{"compound": "triclinic BaAg2SnTeS2Se", "space_group": "P1", "method": "GGA-PBEsol", "formation energy [eV per atom]": -0.68}
{"compound": "Co2WSi2", "space_group": "I4/mmm", "method": "GGA-PBEsol", "formation energy [eV per atom]": -0.22}
{"compound": "Rb4KNaLi2Te4", "space_group": "I-42m", "method": "HSE", "formation energy [eV per atom]": -1.10}
{"compound": "rhombohedral Ga2B2N3Sb", "space_group": "R3m", "method": "GGA-PBEsol", "formation energy [eV per atom]": -0.08}
{"compound": "NiPd3InBi", "space_group": "P3m1", "method": "HSE", "remark": "doubtful: it includes the strain energy of another functional's geometry", "formation energy [eV per atom]": -0.36}
{"compound": "NaZn4As3", "space_group": "P4/mmm", "method": "MACE-MPA-0 (machine-learned potential)", "formation energy [eV per atom]": -0.22}
{"compound": "LiGaPb2O6", "space_group": "P-31m", "method": "MACE-MPA-0 (machine-learned potential)", "formation energy [eV per atom]": -1.26}
{"compound": "Al2Co3", "space_group": "R-3m", "method": "GGA-PBEsol", "formation energy [eV per atom]": -0.33}
{"compound": "SiSe", "space_group": "F-43m", "method": "BEEF-vdW", "formation energy [eV per atom]": 0.46}
{"compound": "monoclinic CoInCu4", "space_group": "Pm", "method": "MACE-MPA-0 (machine-learned potential)", "formation energy [eV per atom]": 0.17}
{"compound": "Hf3Ga2", "space_group": "P4/mbm", "method": "LDA", "formation energy [eV per atom]": -0.50}
{"compound": "trigonal Hf2Zr2SSe7", "space_group": "P3m1", "method": "rev-vdW-DF2", "formation energy [eV per atom]": -1.43}
{"compound": "YMn2SnSi", "space_group": "I4mm", "method": "MACE-MPA-0 (machine-learned potential)", "remark": "not the ground state", "formation energy [eV per atom]": -0.38}
{"compound": "hexagonal Ge3Sn2C3", "space_group": "P-6m2", "method": "rev-vdW-DF2", "formation energy [eV per atom]": 1.70}
{"compound": "orthorhombic MnCo4Al2Ga", "space_group": "Pmmm", "method": "mBEEF", "remark": "doubtful: it includes the strain energy of another functional's geometry", "formation energy [eV per atom]": -0.50}
{"compound": "rhombohedral CaScSeS", "space_group": "R3m", "method": "SevenNet-0 (machine-learned potential)", "formation energy [eV per atom]": -1.89}
{"compound": "monoclinic HfZr2SnTe8", "space_group": "P2/m", "method": "HSE06+D3(BJ)", "formation energy [eV per atom]": -0.79}
{"compound": "trigonal Ni3CuAl2", "space_group": "P3m1", "method": "LDA", "formation energy [eV per atom]": -0.20}
{"compound": "orthorhombic WPt5", "space_group": "Amm2", "method": "GGA-PBEsol", "formation energy [eV per atom]": -0.15}
{"compound": "orthorhombic Zr5Tl", "space_group": "Cmmm", "method": "AM05", "remark": "doubtful: it includes the strain energy of another functional's geometry", "formation energy [eV per atom]": -0.08}
{"compound": "monoclinic Mo4TiSTe9", "space_group": "Cm", "method": "GAM", "remark": "doubtful: it includes the strain energy of another functional's geometry", "formation energy [eV per atom]": -0.03}
{"compound": "hexagonal LiTlO", "space_group": "P63mc", "method": "r²SCAN", "remark": "doubtful: it includes the strain energy of another functional's geometry", "formation energy [eV per atom]": -1.21}
{"compound": "MoCu2", "space_group": "I4/mmm", "method": "optB88-vdW", "formation energy [eV per atom]": 0.18}
{"compound": "monoclinic Sr2CoB2O6", "space_group": "C2/m", "method": "GGA-PBEsol", "formation energy [eV per atom]": -2.45}